An O atom (in C4H11O3Si; bonded to C and Si, and to Hf of the surface; one of 2 alike) of the adsorbed product of the step O-Si(OEt)3* + H2O → O-Si(OH)(OEt)2* + EtOH (earlier: Si(OEt)4 binds at O-H and loses OEt as EtOH) on hydroxylated (-111) face of monoclinic-phase HfO2 bearing 2.3 terminal and 2.3 bridging OH groups per square nanometer (coverage 0.76 per nm²) was studied in r²SCAN on r²SCAN+rVV10 geometries (remark: the product may have lower forms), where its initial-state Bader charge of O (no core hole) equals -1.37 e, its Bader atomic charge q(O) in the core-hole final state, hole charge counted equals -0.80 e, its change in adsorbate Bader electron population from the ground state to the core-hole state (overestimates electron transfer) equals 0.19 and its highest minus lowest initial-state O 1s core-level shift (CLS) among like atoms equals 0.24 eV.